Calculated properties

| Compound | Space group | Functional | Reflectance (450 nm) [%] | Reflectance (550 nm) [%] | Reflectance (633 nm) [%] | Reflectance (650 nm) [%] |
|---|---|---|---|---|---|---|
| Zr<sub>4</sub>RhSi | I422, #97 | DFT-r2SCAN | 52 | 55 | 64 | 65 |